Computed values

- intermetallic TaCu₃ (Pm-3m): r2SCAN net magnetization 0.00 Bohr magnetons per atom
- Pu2Rh2Bi (P4/mbm): r2SCAN+rVV10 (remark: the magnetic order is undecided) net magnetization 0.00 Bohr magnetons per atom
- PdGe2 (I4/mcm): r2SCAN average volume per atom 16.8 Å^3/atom
- strontium palladium silicide (SrPdSi) (P2₁3): r2SCAN formation enthalpy -0.81 eV atom⁻¹
- Cd₅TeSe₄ (P3m1), Mgᵢ: a hydrogen-like model (on r2SCAN+rVV10's band mass) (remark: a hydrogen-like estimate) donor energy level below the bottom of the conduction band 0.02 eV, depth of the deepest CTL from the closest band edge 0.07 eV
- lanthanum tantalum nitride (LaTa₂N₄) (Pnma): r2SCAN mass density 10.55 g/cm³, energy above the lowest-energy combination of other phases 52 meV per atom, E_coh 6.97 eV atom⁻¹, N(E_F) 0.38 per eV per atom
- copper beryllium gallium telluride (CuBe₂GaTe₄) (I-4): r2SCAN+rVV10 mass density 5.60 g/cm³, energy above the lowest-energy combination of other phases 13 meV per atom, E_coh 3.50 eV atom⁻¹
- barium lutetium oxide (Ba₂Lu₂O₅) (Ima2), neutral V_O: r2SCAN change in total supercell magnetisation on introducing a vacancy 0.00 Bohr magnetons
- HgBeSi₂N₄ (I-4): r2SCAN net magnetization 0.00 Bohr magnetons per atom
- aluminum iridium oxide (Al₂IrO₆) (P321): a learned potential, on slabs that it relaxed and DFT didn't mean surface energy γ of the equilibrium morphology (slabs relaxed by ML force field, not by DFT) 1.428 J m-2, relative area of the predominant {hkl} family on the equilibrium crystal shape (ECS), from MLIP-optimized slabs without DFT reoptimization 34 %, equilibrium morphology flatness from MLFF-optimised slabs without DFT re-optimisation 1.4, elongation of the Wulff polyhedron based on surface slabs relaxed by a machine-learned force field instead of DFT 1, Wulff particle sphericity Ψ (surface slabs relaxed by a machine-learning force field, not DFT) 0.94
- uranium hafnium nitride (UHf₃N₄) (R-3m): r2SCAN mass density 13.98 g/cm³, energy above the lowest-energy combination of other phases 12 meV per atom, E_coh 7.31 eV atom⁻¹, N(E_F) 0.38 per eV per atom
- scandium sulfide (Sc₄S) (R-3m): r2SCAN+rVV10 mass density 3.11 g/cm³, energy above the lowest-energy combination of other phases 65 meV per atom, E_coh 4.79 eV atom⁻¹, N(E_F) 0.70 per eV per atom
- calcium manganese germanide (CaMnGe) (P4/nmm): r2SCAN formation enthalpy -0.62 eV atom⁻¹
- Mg₂GaPN₄ (Pc): r2SCAN+rVV10 vertical energy gap from the conduction band edge to the next band up 1.71 eV, minimum splitting between the top two valence bands near the VBM 0.18 eV, smallest principal effective mass of holes 1.18 m₀, effective hole mass m_h* along the direction of largest mass 2.87 m₀, splitting between the spin-up and spin-down valence band maxima 0.00 eV, energy separation to the next band at the valence band maximum 0.37 eV
- yttrium zinc sulfide (Y₂ZnS₄) (Pnma), V_S: the study of a defect in DD-RSH-CAM (with r2SCAN's lattice and size correction) min(E_T − E_V, E_C − E_T) for the deepest defect level in DD-RSH-CAM 1.42 eV, donor ionization energy of the anion vacancy relative to the conduction band edge from DD-RSH-CAM 1.42 eV
- intermetallic UCoNi (Imma): r2SCAN elongation of the Wulff shape 1.01, flatness of the minimum-surface-energy crystal shape 1.085, area-weighted mean surface energy from the Wulff construction 1.93 J m-2, formation energy of a 5 nm nanoparticle 0.068 eV atom⁻¹, particle sphericity from the Wulff construction 0.97